DFT results

* tetragonal W<sub>5</sub>V<sub>3</sub> in P4/mmm, tetragonal, neutral vacant vanadium site (Va<sub>V</sub>) (site 1 of 2), 32-atom supercell: optPBE-vdW DOS near E<sub>F</sub> (about ±0.4 eV) 0.711 states/eV per atom
* tetragonal Al<sub>6</sub>NiRu<sub>5</sub> in P4/mmm, tetragonal, Pd substituting for Ru (PdRu) (site 2 of 3), 1 in every 20 substituted: HSE06 DOS near E<sub>F</sub> (about ±0.4 eV) 0.420 states/eV per atom
* tetragonal Zr<sub>12</sub>HfMg<sub>3</sub> in P4/mmm, tetragonal, neutral vacant Zr site (VZr) (site 2 of 5), 32-atom supercell: HISS DOS near E<sub>F</sub> (about ±0.4 eV) 0.853 states/eV per atom
* tetragonal SnYMg<sub>2</sub>N in P4/mmm, tetragonal: AM05 DOS near E<sub>F</sub> (about ±0.4 eV) 0.105 states/eV per atom